Simulation summary

a-InGaO (In:Ga = 1:5), O atom (bonded to 1 In and 2 Ga at 1.83 to 2.18 Å) (the higher in coupling of 2 such), defect-free, quenched sample 6 by r²SCAN (remark: such values missed their lab check; a learned potential made the glass) -> electric quadrupole coupling constant C_Q of the O-17 nucleus 5.46 MHz, asymmetry parameter η of the electric field gradient tensor 0.54
a-GaZnO (Ga:Zn = 5:1), O atom (bonded to 3 Ga at 1.83 to 1.89 Å) (the lower in coupling of 2 such), defect-free, quenched sample 6 by r²SCAN (remark: such values missed their lab check; a learned potential made the glass) -> electric quadrupole coupling constant C_Q of the O-17 nucleus 5.78 MHz, asymmetry parameter η of the electric field gradient tensor 0.40
amorphous 1:4:1 indium-gallium-zinc oxide, O atom (bonded to 1 In and 3 Ga; 2.68 Å from the defect) at an O vacancy (charge 0; the missing O was bonded to 2 Ga; nearest metals Ga at 1.7 Å, Ga at 1.7 Å, Zn at 2.7 Å, Ga at 2.9 Å and Zn at 3.1 Å) by r²SCAN (remark: such values missed their lab check; a learned potential made the glass) -> electric quadrupole coupling constant C_Q of the O-17 nucleus 3.67 MHz, asymmetry parameter η of the electric field gradient tensor 0.84
amorphous In-Ga oxide (In:Ga = 1:2), O atom (neighbours Ga at 1.84 Å (which has 4 O), Ga at 1.92 Å (3 O), In at 2.11 Å (5 O); 2.52 Å from the defect) at an O vacancy holding one H (charge -1; as H on metal; the missing O was bonded to 1 In and 2 Ga; nearest metals Ga at 1.8 Å, In at 2.1 Å, Ga at 2.4 Å, In at 3.0 Å and Ga at 3.6 Å) by r²SCAN (remark: such values missed their lab check; a learned potential made the glass; it may ionize in a larger cell; metals trap two of the electrons, and in HSE06 such forms are almost never as stable as charge +1) -> electric quadrupole coupling constant C_Q of the O-17 nucleus 4.16 MHz, asymmetry parameter η of the electric field gradient tensor 0.07